formula, space group, method, result
K₂NiS₂, Immm, r²SCAN shifted to the HSE06 gap, zero-frequency electronic refractive index 2.12; optical permittivity ε_opt 4.49; refractive index at 589 nm 2.22; static electronic birefringence 0.494; birefringence Δn at 589 nm 0.612; Abbe number Vd 14
C₁₅H₁₀BBrF₂N₂, P1̄, r²SCAN+rVV10, mean atomic volume 10.3 Å^3/atom
Y₃Ga₄Al₇, C2/m, r²SCAN, Bader partial charge averaged over Y sites 1.50 e; Bader partial charge averaged over Ga sites -2.10 e; Bader partial charge averaged over Al sites 0.55 e
Zr6Ni16Si7, Fm-3m, r²SCAN, imaginary part of the interband dielectric function at 0.5 eV 106; imaginary part of the interband dielectric function at 0.75 eV 56; imaginary part of the interband dielectric function at 1 eV 35; imaginary part of the interband dielectric function at 1.25 eV 20; imaginary part of the interband dielectric function at 1.5 eV 19; imaginary part of the interband dielectric function at 2 eV 26